Simulation summary

Calculations on AgPd7O12(001) (P2/m, #10) with r²SCAN+U (remark: may be polar) yield a surface formation energy of 1.01 J/m2.

With r²SCAN+rVV10, we obtain for Al5As3S3(010) (I212121, #24) a surface formation energy of 0.87 J/m2.

Calculations on NbMoO4(001) (P21, #4) with DFT (r2SCAN) yield a surface formation energy of 1.35 J/m2.

Calculations on GdCd7Zn8AsTe7Se8(01-15) (R3m, #160) with r²SCAN+rVV10 (remark: may be polar) yield a surface formation energy of 0.61 J/m2.